Computed values

Sc4GeTe4 [C2/m] by r2SCAN+rVV10 => mean linear thermal expansion at 300 K in the full quasi-harmonic approximation by r2SCAN 12.8 10⁻⁶/K, share of the positive part of the expansion at 300 K that modes with a negative Grüneisen parameter cancel, by r2SCAN 0.00 %, highest thermal expansion in any direction at 300 K by r2SCAN 12.7 10⁻⁶/K, lowest thermal expansion in any direction at 300 K by r2SCAN 11.2 10⁻⁶/K, thermal expansion along the least expanding axis at 300 K by r2SCAN with dispersion forces 11.2 10⁻⁶/K
Mg2ScCr3S8 [R-3m, rhombohedral] by r2SCAN+rVV10 => mean linear thermal expansion at 300 K in the full quasi-harmonic approximation by r2SCAN 6.8 10⁻⁶/K, share of the positive part of the expansion at 300 K that modes with a negative Grüneisen parameter cancel, by r2SCAN 9 %